tetragonal HfTa$_2$Nb$_3$ in P4/mmm by DFT (r2SCAN) → width of hyperbolic range 0.00 eV, mean interband ε2 from 800 to 2500 nm 35
CaPt2O6 in P-31m by DFT (r2SCAN) → width of hyperbolic range 0.19 eV, mean interband ε2 from 800 to 2500 nm 6.7
tetragonal ZrPd$_4$As$_2$ in P4$_2$/mnm by DFT (r2SCAN) → width of hyperbolic range 0.00 eV, mean interband ε2 from 800 to 2500 nm 36
Ag8Zn4Bi in I4/mmm by DFT (r2SCAN) → width of hyperbolic range 0.00 eV, mean interband ε2 from 800 to 2500 nm 47
tetragonal BaCaMg$_2$Ni in P4/mmm by DFT (r2SCAN) → width of hyperbolic range 0.00 eV, mean interband ε2 from 800 to 2500 nm 18
Tl4As in P4/nbm by r²SCAN+rVV10 → width of hyperbolic range 0.00 eV, mean interband ε2 from 800 to 2500 nm 40
NbZn13 in C2/m by DFT (r2SCAN) → width of hyperbolic range 0.00 eV, mean interband ε2 from 800 to 2500 nm 52
Sr2MgAu7 in P-4m2 by DFT (r2SCAN) → width of hyperbolic range 0.00 eV, mean interband ε2 from 800 to 2500 nm 31